trigonal In$_7$Sn$_2$ (space group P$\bar{3}$1m) by r2SCAN-L (remark: doubtful: it includes the strain energy of another functional's geometry) -> formation energy 0.06 eV per atom
AgSbS2 (space group Pma2) by MACE-MPA-0+D3(BJ) (machine-learned potential) -> formation energy -0.24 eV per atom [experiment: AgSbS2 (phase not stated): formation enthalpy -103 kJ/mol (298 K, EMF)]